r2SCAN meta-GGA run on Pt5MgSb [P4/mmm], neutral Pt vacancy defect (VPt), under platinum-rich conditions finished: formation energy = 1.29 eV
r2SCAN meta-GGA run on GaCo3Ge2 [P6/mmm], (20-21) surface finished: work function = 4.64 eV
HSE06 hybrid DFT run on InSbSe [P21/m] finished: calculated least direct gap = 1.62 eV, calculated band gap with spin-orbit coupling = 1.30 eV
r²SCAN+rVV10 run on ZnHg4TeS4 [I-4m2] finished: calculated band gap = 0.00 eV